Calculated properties

When the etch step (*Si)2SiF2 + HF(g) → (*Si)SiF3 + *SiH (HF breaking the Si-Si back bond; once the site has reacted with 1 HF) on Si0.5Ge0.5(100)-(2×1), with one H on each dimer atom (at the Si that starts bonded to F at 1.60, F at 1.61, Si at 2.34 and Si at 2.35 Å, whose 2.35 Å bond breaks, 1.22 nm² cell) is calculated with HSE06-D3(BJ)//r2SCAN+rVV10 with a CCSD(T) cluster correction (remark: r2SCAN+rVV10 missed its lab check on barriers; a lower path may exist; one random arrangement of the alloy), the activation energy from the adsorbed state is 1.92 eV, the barrier height relative to the separated reactants is 1.68 eV and the E_a,rev is 2.95 eV.
We ran RPBE-D3//r2SCAN+rVV10 on SiMe3(OMe) adsorbed on amorphous SiO2 with 4.1 F per nm² (coverage 0.69 per nm², intact) (remark: not checked against measurements; one small patch, and a learned potential made the glass; the surface is metastable, as it has a lower form) and found that its adsorbate binding energy E_b (more negative = stronger binding) is -0.58 eV.
We ran rev-vdW-DF2 on Cu(CH3N(CH3)CH2C(CH3)O)(dmap) adsorbed on Cu(111) (dmap: 1-dimethylamino-2-propoxide) (remark: this method missed its lab check) and found that its formation energy relative to Cu(s), CH4(g), H2O(g), NH3(g) and H2(g) is 8.63 eV.
When the Σ83 (992)[1-10] symmetric tilt grain boundary in bcc Mo is calculated with PBEsol (remark: the same calculation in r2SCAN missed its lab check), the grain boundary energy is 1.859 J/m^2.
We ran ωB97M-V without VV10//ωB97X-D3(BJ) on gaseous PO(OH)2 (name: dihydroxooxophosphorus) and found that its molecular dipole moment is 1.21 D.
We ran HISS on a-InGaZnO (In:Ga:Zn = 1:1:2) with one O atom replaced by N (mean over sites, Fermi level at the conduction band minimum, against ½N2 and ½O2) (remark: a learned potential made the glass; not checked against measurements, and a related check on crystals missed) and found that its E_form, charge state +1 is 6.40 eV and its E_form, charge state -1 is 3.47 eV.
We ran LAK on D88 Zr5Si3 (r2SCAN structure) and found that its ballistic-limit conductance per cross-sectional area, current crossing the (0001) plane is 0.339 ×10¹⁵ S/m², its ballistic-limit conductance per cross-sectional area, current crossing the (10-10) plane is 0.231 ×10¹⁵ S/m², its ballistic-limit conductance per cross-sectional area, current crossing the (11-20) plane is 0.232 ×10¹⁵ S/m² and its ballistic-limit conductance per cross-sectional area, current crossing the (10-11) plane is 0.320 ×10¹⁵ S/m².
We ran PBEsol on the band of the O-H stretch of OH bonded to Hf and Zr (one mode per cell) at the reacting site after the step O-H* + HfCl4 → O-HfCl3* + HCl on hydroxylated (-111) surface of monoclinic ZrO2 with 4.5 bridging OH groups per nm² (1.3 nm² cell) (remark: not checked against measurements; the product may have lower forms) and found that its I_IR per cell (E ⊥ surface) is 1.1 km/mol.
When Ca on Pb's site in PbZrO3 (space group Pbam) (on the 4h site with 8 O neighbours at a mean 2.73 Å) is calculated with DD-RSH-CAM (remark: this charge state isn't settled), the distance between Ca and its nearest neighbor O in the +2 charge state is 2.41 Å, the off-center distance of the Ca dopant, charge state +2 is 0.18 Å, the distance between Ca and its nearest neighbor O in the 0 charge state is 2.39 Å, the off-center distance of the Ca dopant, charge state 0 is 0.10 Å, the distance between Ca and its nearest neighbor O in the -2 charge state is 2.29 Å and the off-center distance of the Ca dopant, charge state -2 is 0.24 Å.
We ran PBEsol on Mg on Hf's site in a stack of monoclinic HfO2(010) between TiN(001) electrodes (3.2 Å from the electrode's outer plane at interface 1, in the monoclinic HfO2, at a site bonded to 7 O, 9.4×10¹³ per cm²) (remark: one site in one model; not checked against measurements) and found that its formation energy at the electrode's Fermi level (against hcp Mg and hcp Hf) is 1.32 eV.
We ran r2SCAN+rVV10 on one H2O molecule in amorphous-phase Y2O3 (at one cell's lowest site, centred 2.17 Å from the nearest atom of the undisturbed glass, closest contact H to O 1.32 Å, at rest) (remark: a learned potential made the glass; for the intact gas, which may also react with the glass) and found that its guest harm. vib. freq. (7th highest, glass fixed) is 440 cm⁻¹, its guest harm. vib. freq. (8th highest, glass fixed) is 350 cm⁻¹ and its guest harm. vib. freq. (9th highest, glass fixed) is 290 cm⁻¹.
We ran HSE06 on a La-for-Hf substitution in monoclinic hafnium(IV) oxide (net spin 2 μB at charge +1 and 1 μB at charge 0) (remark: the same atoms are lower as another defect; from an extrapolated curve; such values missed their lab check) and found that its E(q = +1, R_eq of q = 0) − E(q = +1, R_eq of q = +1) is 1.13 eV and its Huang–Rhys factor for lattice relaxation after the charge-state change 0 → +1, evaluated in charge state +1 is 31.